Calculated properties

| crystal | space group | functional | remark | highest optical phonon frequency at Γ [cm^-1] |
|---|---|---|---|---|
| Ba2NiO3F | P4/nmm | PET-OMat-S (machine-learned potential) | without LO-TO splitting | 429 |